Simulation summary

According to r2SCAN+U, Mn3 Nb6 O11 in #164 has a heat of formation of -2.5 eV/atom.